Simulation summary

[G0W0+BSE] ZnMgO2 (P4/mmm), 3/3 superlattice: n at 589 nm including e–h interaction = 1.904
[r²SCAN+D3(BJ)-ATM] RhF3 (R-3c): E_form = -1.81 eV atom⁻¹; vs measured: formation enthalpy = -143.6 kcal/mol, or -1.557 eV/atom (298 K)
[WC] YAlPAs (P3m1): harmonic mean of the directional hole effective masses = 1.526 m0
[PET-OMAD-S+D3(BJ) (machine-learned potential)] Al3GaIn2Sb6 (P-4m2): elastic modulus C44 = 32.47 GPa, polycrystalline Poisson's ratio ν (Hill average) = 0.297, Vickers hardness (empirical model) = 3.686 GPa, vL (polycrystal) = 4.039 km s⁻¹, polycrystalline shear wave velocity = 2.171 km s⁻¹, ΘD (elastic) = 233.1 K
[PET-OMat-S (machine-learned potential)] Ta4Ba5O15 (P-3m1), +1.6% [1-100] uniaxial strain (remark: without LO-TO splitting): ω_max(Γ) = 828 cm⁻¹
[HSE06 hybrid DFT] AlGa2Ni3 (P4/mmm): atomic volume = 11.9 Å³ per atom
[HSE06 hybrid DFT] Ge5Si2C (Cmm2): lowest optical-branch frequency at the BZ center (negative for an imaginary mode) = 95.91 cm⁻¹
[r2SCAN meta-GGA] PbCsSbBr6 (P312): CBM effective mass = 0.73 m0
[DFT (PBEsol)] AuLiO2 (C2/m): CBM effective mass = 0.59 m0
[r2SCAN meta-GGA] Cs2YbCl4 (I4/mmm), at 3 GPa: theoretical VBM–CBM gap = 1.01 eV
[DFT-LDA] ZrHf2S2Se4 (P3m1): harmonic mean of the directional hole effective masses = 0.248 m0
[GFN1-xTB (tight binding)] Ge3Si2 (R-3m) (remark: without LO-TO splitting): ω_max(Γ) = 383 cm⁻¹
[SevenNet-0 (machine-learned potential)] Ir10CrTa (C2/m): lowest optical-branch frequency at the BZ center (negative for an imaginary mode) = 52.66 cm⁻¹
[DD-RSH-CAM] PtBa2Se (R-3m): theoretical VBM–CBM gap = 2.22 eV
[DFT (PBEsol)] SnTa2 (P6_3/mmc), fixed Ta2Al cell: lowest optical-branch frequency at the BZ center (negative for an imaginary mode) = -84.89 cm⁻¹
[PET-MAD-S 1.6 (machine-learned potential)] Ga2InP3 (Cmc2_1), -1.2% (100) biaxial strain: atomic volume = 21.6 Å³ per atom